Computed values

Compound & Space group & Functional & Formation enthalpy [eV/atom] \\
\hline
trigonal Ta$_2$Zn$_4$N & P3m1, trigonal & DFT (r2SCAN) & -0.35 \\
tetragonal Zn$_2$NiO$_4$ & P4$_1$22, tetragonal & r2SCAN+U & -1.31 \\
monoclinic SmAgUO$_5$ & P2$_1$/c, monoclinic & DFT (r2SCAN) & -2.90 \\
orthorhombic Pd$_5$Ag$_2$Si$_3$ & Cmc2$_1$, orthorhombic & DFT (r2SCAN) & -0.45 \\
triclinic IrTaO$_5$ & P-1, triclinic & r2SCAN+rVV10 & -1.92 \\
tetragonal MgNiFeSnSe$_4$ & P4mm, tetragonal & r2SCAN+rVV10 & -0.34 \\
B6S & Pbcm & r2SCAN+rVV10 & -0.30 \\
BiTa2S7 & P21/m & r2SCAN+rVV10 & -0.74 \\